Computed values

Compound	Theory	Internuclear separation of the reacting Mo–F bond in the first reactant [Å]	MBO(Mo–F) for the reacting bond in the first reactant	Mo partial charge in the first reactant (Hirshfeld scheme) [e]	B–H bond length (reacting bond, second reactant) [Å]	Mayer bond index for the B-H bond that reacts in the second reactant	Hirshfeld charge at the B center of the second reactant [e]
the gas-phase ligand exchange MoHF5 + BH3 → MoH2F4 + BH2F	ωB97X-D3(BJ)	1.83	0.94	1.06	1.20	0.98	0.18